First-principles data

Q: What does r²SCAN+D3(BJ) give for beta-gallium monosulfide (starting from the P63/mmc structure)?
A: The formation energy is -0.82 eV/atom.
As measured, it has a formation enthalpy of -196 kJ/mol.

Q: What does Hartree-Fock give for rubidium hexafluoroiridate(V) in R$\bar{3}$m?
A: The volume is 18.6 Å³/atom.

Task: estimate the DFT (PBEsol) result for ScMoN3 in Ama2.
Answer: volume 12.8 Å³/atom

Task: estimate the WC result for Hf$_{2}$MoIn in P4/mmm.
Answer: bulk modulus 134 GPa

Q: What does SOGGA give for SnCuGe in F-43m?
A: The lowest optical phonon at the zone centre (negative if imaginary) is 126.5 cm⁻¹.

Task: estimate the PET-MAD-S 1.6 (machine-learned potential) result for In$_{4}$PAsSb$_{2}$ in I$\bar{4}$.
Answer: volume 30.7 Å³/atom

Task: estimate the DFT (r2SCAN) result for wurtz-stannite Cu$_{2}$CdSiSe$_{4}$ (+2% strain along [100], no Poisson relaxation).
Answer: energy relative to the unstrained cell 2.805 meV/atom and uniaxial stress, positive in tension 1.980 GPa

Task: estimate the hybrid DFT (HSE06) result for WSiGe in P3$_{2}$12.
Answer: lowest optical phonon at the zone centre (negative if imaginary) 133.7 cm⁻¹

Task: estimate the DFT (PBEsol) result for Ga$_{7}$P$_{4}$Sb$_{3}$ in R3m.
Answer: lowest optical phonon at the zone centre (negative if imaginary) 30.76 cm⁻¹

Q: What does DFT (r2SCAN) give for Sr3SSe2 in P-3m1?
A: The volume is 29.7 Å³/atom.

Q: What does DFT (PBEsol) give for Sr$_{2}$CuAgP$_{2}$ in P$\bar{6}$m2?
A: The shear modulus (Hill average) is 42.50 GPa, the Young's modulus (Hill average) is 105.5 GPa, the elastic constant C11 is 150.3 GPa, the elastic constant C12 is 48.35 GPa, the elastic constant C13 is 38.10 GPa and the elastic constant C33 is 86.86 GPa.

Q: What does DFT (PBEsol) give for Cd$_{2}$HgZnTe$_{4}$ in P3m1?
A: The shear modulus (Hill average) is 15.48 GPa, the Young's modulus (Hill average) is 41.46 GPa, the elastic constant C11 is 63.65 GPa, the elastic constant C12 is 33.84 GPa and the elastic constant C13 is 28.66 GPa.

Task: estimate the MACE-MPA-0 (machine-learned potential) result for ordered Sn$_{0.3}$Si$_{0.7}$ in I$\bar{4}$m2.
Answer: elastic constant C44 24.15 GPa, Poisson's ratio (Hill average) 0.352, Vickers hardness (empirical estimate) 3.613 GPa, longitudinal speed of sound in a polycrystal 5.254 km/s, transverse speed of sound in a polycrystal 2.511 km/s and elastic Debye temperature 290.7 K

Q: What does r²SCAN+D3(BJ)-ATM give for vanadium dichloride in C2/m (+4.5% shear, axes [010] and [001])?
A: The net magnetic moment is 0.00 μB/atom.

Q: What does PET-OMat-S (machine-learned potential) give for Hf4InGeN2 in P-6m2?
A: The shear modulus (Hill average) is 80.17 GPa, the Young's modulus (Hill average) is 204.5 GPa, the elastic constant C11 is 245.7 GPa, the elastic constant C12 is 99.15 GPa, the elastic constant C13 is 109.0 GPa and the elastic constant C33 is 237.8 GPa.

Task: estimate the BEEF-vdW result for BeCu$_{2}$Br$_{3}$Cl in Cm.
Answer: formation energy -0.78 eV/atom